Simulation summary

Calculations on CHgOSn [R3m] with PBE yield a Voigt–Reuss–Hill shear modulus of 45.53 GPa, a Young's modulus E in the Hill approximation of 118.3 GPa, an elastic stiffness c11 of 164.2 GPa, an elastic stiffness c12 of 58.91 GPa, an elastic stiffness c13 of 57.76 GPa and an elastic stiffness c33 of 208.7 GPa. With r2SCAN, we obtain for FPPb2 [R-3m] (remark: doubtful: it includes the strain energy of another functional's geometry) an E_form of -1.0 eV per atom. Calculations on a substitutional Bi impurity at the Sn site (next to 6 S) in S7Sn4Te [R3m] (1 in 8) with MACE-MPA-0 (machine-learned potential) yield an energy of substitution of 0.6 eV. With LDA, we obtain for a neutral vacancy on the N sublattice (next to 4 Hf and 2 Zr) in C2Hf3N2Zr [Pm] (32-atom cell, from the pure elements) (remark: doubtful: it includes the strain energy of another functional's geometry) a ΔEf of 4.3 eV.